[rev-vdW-DF2//r2SCAN+rVV10] bare W(110), reaction [C3H5O]* + Hf(NMe2)4 → NMe2* + [C3H5O]Hf(NMe2)3* (Hf(NMe2)4 = tetrakis(dimethylamido)hafnium) at a full inhibitor layer of acetone (bound by acetone → C3H5O* + ½ H2; 4.7 per nm²), less one molecule per cell,, 1.48 nm² cell (remark: not checked against measurements; an unconfirmed saddle): ETS relative to the separated reactants = 1.06 eV, ETS − EIS, with the adsorbed state as initial state (IS) = 1.85 eV